Computed values

| compound | system | method | length of the Si-C bond before it breaks [Å] |
|---|---|---|---|
| otherwise H-terminated 4H-SiC(11$\bar{2}$0) | reaction CH3* → CH3(g) (desorption of a radical) at a surface Si atom, a neighbouring C bears H, 1.07 nm² cell | r2SCAN+rVV10 | 1.88 |